Calculated properties

Q: What does revPBE+D3(BJ) give for Mg3ZnO4 (P4/mmm) (-4.5% uniaxial strain along [001], other dimensions held)?
A: The energy difference ΔE with respect to the unstrained lattice is 23.77 meV per atom and the uniaxial normal stress (compression negative) is -19.18 GPa.

Task: estimate the MACE-MPA-0 (machine-learned potential) result for FeSb₂ (Pnnm) (-1.5% biaxial strain in the (010) plane).
Answer: energy difference ΔE with respect to the unstrained lattice 5.832 meV per atom and avg. in-plane stress (+ = tension) -3.173 GPa

Q: What does PBE give for ferruccite (NaBF₄) (+2% biaxial strain in the (001) plane, other dimensions held)?
A: The energy difference ΔE with respect to the unstrained lattice is 0.359 meV per atom and the avg. in-plane stress (+ = tension) is 0.933 GPa.

Task: estimate the GFN1-xTB (tight binding) result for In₃P₂As (P3m1) (-1.5% biaxial strain in the (0001) plane, other dimensions held).
Answer: energy difference ΔE with respect to the unstrained lattice 5.616 meV per atom and avg. in-plane stress (+ = tension) -2.306 GPa

Q: What does PET-OMAD-S (machine-learned potential) give for trigonal Te (+1.5% biaxial strain in the (10-10) plane, other dimensions held)?
A: The energy difference ΔE with respect to the unstrained lattice is 4.395 meV per atom and the avg. in-plane stress (+ = tension) is 1.306 GPa.

Q: What does MACE-MPA-0 (machine-learned potential) give for M'-TaYO₄ (-2.25% biaxial strain in the (001) plane)?
A: The energy difference ΔE with respect to the unstrained lattice is 9.377 meV per atom and the avg. in-plane stress (+ = tension) is -5.560 GPa.

Task: estimate the PET-MAD-S 1.6 (machine-learned potential) result for Ti₂SrBaO₆ (Fm3̄m) (+3% biaxial strain in the (111) plane).
Answer: energy difference ΔE with respect to the unstrained lattice 24.54 meV per atom and avg. in-plane stress (+ = tension) 10.19 GPa

Task: estimate the PET-OMat-S (machine-learned potential) result for Mo₂HfN₃ (P6₃/mmc) (+1% biaxial strain in the (11-20) plane).
Answer: energy difference ΔE with respect to the unstrained lattice 4.236 meV per atom and avg. in-plane stress (+ = tension) 6.171 GPa

Q: What does PBEsol give for SnBaN₂C₂S₂Cl₂ (Pm) (-0.8% biaxial strain in the (001) plane)?
A: The energy difference ΔE with respect to the unstrained lattice is 0.388 meV per atom and the avg. in-plane stress (+ = tension) is -0.301 GPa.

Task: estimate the PET-MAD-S 1.6 (machine-learned potential) result for Y3Si6N11 (P4bm) (-2.25% biaxial strain in the (110) plane).
Answer: energy difference ΔE with respect to the unstrained lattice 13.79 meV per atom and avg. in-plane stress (+ = tension) -8.435 GPa

Q: What does PET-OMAD-S (machine-learned potential) give for Si₅Ge₄Sn (R3m) (-1.6% biaxial strain in the (0001) plane)?
A: The energy difference ΔE with respect to the unstrained lattice is 5.439 meV per atom and the avg. in-plane stress (+ = tension) is -2.496 GPa.

Q: What does vdW-DF2 give for Zn₃GeO₄ (R3m) (+0.5% biaxial strain in the (0001) plane)?
A: The energy difference ΔE with respect to the unstrained lattice is 0.471 meV per atom and the avg. in-plane stress (+ = tension) is 1.117 GPa.